Simulation summary

## Ga7AlSe7S in P3m1, neutral Al-on-Ga antisite (site 4 of 7), 48-atom cell
r2SCAN+D3(BJ) results
average outward displacement of the defect's nearest neighbors: -0.001 Å
largest atomic shift in the host crystal: 0.061 Å

## YCuBi2(100) surface in P4/nmm, #129, 6.7 Å thick film
r2SCAN+D3(BJ) results
computed bandgap energy: 0.0 eV

## In2AlAs3 in P21, #4, neutral arsenic self-interstitial (As(i)), 48-atom simulation cell
r²SCAN results
largest atomic shift in the host crystal: 0.997 Å

## Zr2WTi2C5 in R3m, #160, neutral carbon vacancy (V(C)) (next to 3 Ti and 3 Zr), supercell size: 40 atoms, reference: pure elements
PET-MAD-S 1.6 (machine-learned potential) results
E_form: 1.0 eV

## Y2NiAs2 in P63/mmc, #194, substitutional scandium on the yttrium site (Sc(Y)), substitution level 1/12
r²SCAN results
remark: doubtful: it includes the strain energy of another functional's geometry
ΔE_sub: 0.5 eV

## MgRuO4 in P2/c, (001) surface, 7.6 Å film
optB86b-vdW results
workfunction: 5.9 eV

## Ti4Zr2C5 in C2/m, #12, substitutional niobium on the zirconium site (Nb(Zr)), substitution level 1/6
r²SCAN results
a: 5.990 Å
cell parameter along the b axis: 3.458 Å
unit-cell parameter c: 13.56 Å
mean distance between the dopant and its 6 nearest neighbours: 2.418 Å
per-atom volume change ΔV/V_0: -1.016 %

## SrAu2AgZn2(10-10) surface in P-3m1, #164, 15.4 Å thick film
optB88-vdW results
surface formation energy: 1.2 J m-2

## Ba3W2O9 in R-3m, #166, substitutional scandium on the barium site (Sc(Ba)) (site 2 of 2), substitution level 1/6
r2SCAN+rVV10 results
remark: doubtful
net magnetic moment of the simulation cell (spin only): 0.500 Bohr magnetons
max. atomic spin moment m_s: 0.145 Bohr magnetons

## WP2 in C2/m, Sr substituting for W, 1 in 12
HSE results
mean density of states in a window of roughly ±0.4 eV centred on E_F: 0.218 states/eV per atom

## WCuAl(0001) surface in P3112, #151, 4.2 Å thick film
r²SCAN results
mean density of states in a window of roughly ±0.2 eV centred on E_F: 0.947 states/eV per atom

## Ra2ScSbO6 in Fm-3m, #225
HSE results
computed max. energy gap near E_F: 5.043 eV
computed gap between the highest occupied and lowest unoccupied levels: 5.043 eV

## Ti5Ru4Ga in P4/mmm, #123
GGA-PBEsol results
mean density of states in a window of roughly ±0.4 eV centred on E_F: 0.587 states/eV per atom

## Rh3Ni(110) surface in Pmmm, #47, 10.8 Å thick film
GGA-PBEsol results
average nearest-neighbour interatomic distance: 2.574 Å
slab thickness between the outermost nuclei: 8.542 Å
minimum interatomic distance: 2.546 Å

## Ga5AlN3P3 in Cm, #8, neutral phosphorus vacancy (V(P)) (site 1 of 3), supercell size: 36 atoms, reference: pure elements
GGA-PBEsol results
E_form: 2.3 eV

## MgPt2Si2 in C2/m, #12, neutral interstitial carbon (C(i)), 30-atom simulation cell
GGA-PBEsol results
mean density of states in a window of roughly ±0.4 eV centred on E_F: 0.264 states/eV per atom

## KCd2F5 in Immm, #71
HSE results
computed max. energy gap near E_F: 5.446 eV
computed gap between the highest occupied and lowest unoccupied levels: 5.446 eV

## BaPt4Si4 in I4/m, (001) surface, 9.2 Å film
MS0 results
mean density of states in a window of roughly ±0.2 eV centred on E_F: 0.369 states/eV per atom

## ordered LaZnSi0.75Ge0.25 in Imm2, #44
r²SCAN results
mean Ge–neighbor distance (3 nearest neighbors): 2.459 Å

## Zr3RhN in Cmcm, (110) surface, 9.4 Å film
r2SCAN+SOC results
mean density of states in a window of roughly ±0.2 eV centred on E_F: 0.811 states/eV per atom

## Ag8As(100) surface in I4/mmm, #139, 4.3 Å thick film
HSE results
computed bandgap energy: 0.0 eV

## TaRuPtPd in Pmmm, #47, neutral antisite palladium on the platinum sublattice (Pd(Pt)), 32-atom simulation cell
GGA-PBEsol results
mean density of states in a window of roughly ±0.4 eV centred on E_F: 0.581 states/eV per atom

## Ti2SiMoC4 in P3m1, Sb substituting for Si (site 1 of 2), 1 in 6
HSE results
ΔE_sub: 2.1 eV

## Cu2LaSbO2SSe in Imm2, #44
HSE results
formation enthalpy: -1.5 eV atom⁻¹